{"compound": "Al(CH3)Cp adsorbed on Al/Cu-terminated θ-CuAl2(101)", "method": "rev-vdW-DF2", "remark": "this method missed its lab check", "formation energy (against Al(s), CH4(g) and H2(g)) [eV]": 5.46}
{"compound": "V_Ga near the HfO2/(0001)-oriented GaN interface", "system": "4.2 Å into the GaN from interface 2, the N face, (000-1), of GaN against HfO2, at a site bonded to 4 N, Fermi level at the VBM of GaN, against α-Ga", "method": "r²SCAN", "remark": "one site in one model; the defect moves or rebonds away from this site; includes a wider rearrangement of the stack; not converged with the cell's size; not checked against measurements", "formation energy (charge +4) [eV]": 5.38}
{"compound": "Ag", "space_group": "Fm-3m", "system": "neutral monovacancy", "method": "RPBE on r2SCAN geometries", "remark": "not checked against measurements", "formation energy [eV]": 0.64}
{"compound": "As replacing Si near the interface of Si4O5N2 on Si(001)", "system": "1.6 Å into the amorphous Si4O5N2 from interface 2, at a site bonded to 1 N + 3 O, Fermi level at the VBM of Si, against grey As and Si", "method": "HSE", "remark": "one site in one model; includes a wider rearrangement of the stack; not converged with the cell's size; not checked against measurements", "formation energy (charge +1) [eV]": 4.12}
{"compound": "CHOH adsorbed on Ru(0001) precovered with 2,3-dimethylbutadiene at 1.3 molecules per nm²", "system": "1.59 nm² cell, dmbd: 2,3-dimethylbutadiene", "method": "r2SCAN+rVV10//rev-vdW-DF2", "remark": "the same calculation in rev-vdW-DF2 missed its lab check on clean surfaces; an adsorbed state may be short-lived", "formation energy (against CH4(g), H2O(g) and H2(g)) [eV]": 1.28}
{"compound": "cyclo[CCCHCHCHCH] adsorbed on Si-terminated tetragonal WSi2(112) precovered with 14.5 Si per nm²", "system": "1.24 nm² cell", "method": "r2SCAN+rVV10//rev-vdW-DF2", "remark": "the same calculation in rev-vdW-DF2 missed its lab check on clean surfaces; the surface itself rearranges; an adsorbed state may be short-lived; the search may have missed a lower arrangement of the layer", "formation energy (against CH4(g) and H2(g)) [eV]": 6.33, "change in adsorption energy from the clean surface (positive if weaker) [eV]": -0.91}
{"compound": "vacant oxygen site near the boundary between the Al2O3 overlayer and indium-terminated InP(001)", "system": "0.1 Å into the amorphous Al2O3 from interface 1, the upper cation-terminated (001) face of InP against Al2O3, at a site bonded to 1 Al + 2 In, Fermi level at the VBM of InP, against O2 molecules", "method": "r²SCAN", "remark": "one site in one model; includes a wider rearrangement of the stack; not converged with the cell's size; not checked against measurements", "formation energy (charge +1) [eV]": 4.55}
{"compound": "CHCHCHCC adsorbed on Ir(100)", "method": "r2SCAN+rVV10//rev-vdW-DF2", "remark": "the same calculation in rev-vdW-DF2 missed its lab check", "formation energy (against CH4(g) and H2(g)) [eV]": 4.42}
{"compound": "SiI3 adsorbate on delta-Ni2Si(100) indexed with b < a < c, Ni termination, precovered with Si at 13.4 nm⁻²", "system": "periodic surface cell of 1.05 square nanometres", "method": "rev-vdW-DF2", "remark": "this method missed its lab check on clean surfaces; the surface itself rearranges", "formation energy (against HI(g), SiH4(g) and H2(g)) [eV]": -3.56}
{"compound": "Rh(CH2CHCH2)2(CH2CHCH) adsorbed on Rh(100)", "method": "RPBE//rev-vdW-DF2", "remark": "the same calculation in rev-vdW-DF2 missed its lab check; a bond is so stretched that an adsorbate may be little more than its pieces; some starts fell apart, so it may be short-lived", "formation energy (against Rh(s), CH4(g) and H2(g)) [eV]": 10.06}
{"compound": "near-interfacial In_i defect in an a-Al2O3/a-InGaZn4O7 stack", "system": "4.6 Å into the amorphous Al2O3 from interface 1, bonded to 5 O at charge +3, bonded to 1 Al + 3 O at charge +1, Fermi level at the VBM of amorphous InGaZn4O7, against tetragonal In", "method": "r²SCAN", "remark": "one site in one model; not checked against measurements", "formation energy (charge +1) [eV]": -0.20}
{"compound": "near-interface In_As in the HfO2/In-terminated InAs(001) system", "system": "8.2 Å into the InAs from interface 1, the upper cation-terminated (001) face of InAs against HfO2, at a site bonded to 4 In, Fermi level at the VBM of InAs, against tetragonal In and grey As", "method": "HISS", "remark": "one site in one model; includes a wider rearrangement of the stack; its depth differs with its charge; a hybrid's energy for a metal is a doubtful reference; not checked against measurements", "formation energy (charge +4) [eV]": 2.47}
{"compound": "N_ad on acac/Mo(110) with an acac areal density of 2.3 nm⁻²", "system": "1.75 nm² cell, acac: acetylacetonate", "method": "rev-vdW-DF2", "remark": "this method missed its lab check on clean surfaces; the layer has a lower arrangement that the search missed", "formation energy (against NH3(g) and H2(g)) [eV]": -0.91}
{"compound": "H adatom on Cl-precovered, Al-terminated Al3Ti(110) (11.4 Cl/nm²)", "system": "periodic surface cell of 1.4 square nanometres", "method": "RPBE//rev-vdW-DF2", "remark": "the same calculation in rev-vdW-DF2 missed its lab check on clean surfaces; the surface itself rearranges; the layer rearranges into a lower form than its reference; an adsorbed state may be short-lived; the layer has a lower arrangement that the search missed; may include a further rebuilding of the surface", "formation energy (against H2(g)) [eV]": -0.12, "change in adsorption energy from the clean surface (positive if weaker) [eV]": -0.14}
{"compound": "V_O in a-In-W-Zn-O (In:W:Zn = 3:1:2)", "system": "averaged over sites, Fermi level at EC, chemical potential from ½O2", "method": "HSE06 (relaxed in HSE06)", "remark": "a learned potential made the glass; not checked against measurements; single trapped electrons weren't searched, and may be lower in hybrids", "formation energy (charge +2) [eV]": 3.83}
{"compound": "Ni(CH2CHCH2)Cp adsorbed on Al/Ni-terminated NiAl(110) precovered with 22.4 Ni per nm²", "system": "periodic surface cell of 0.94 square nanometres", "method": "RPBE//rev-vdW-DF2", "remark": "the same calculation in rev-vdW-DF2 missed its lab check on clean surfaces", "formation energy (against Ni(CH2CHCH2)Cp(g)) [eV]": -1.62}